crystal	system	theory	remark	diffusion cross-section Q⁽¹⁾ at E = 100 eV [Å²]	diffusion cross-section Q⁽¹⁾ at E = 300 eV [Å²]	diffusion cross-section Q⁽¹⁾ at E = 1000 eV [Å²]	diffusion cross-section Q⁽¹⁾ at E = 3000 eV [Å²]
In + Re system (two neutral atoms in free space)	lowest-lying state found, classical elastic scattering, repulsive part of the interaction, vs. relative kinetic energy	scalar-relativistic ωB97M-V	not checked against measurements	5.55	3.57	2.06	1.17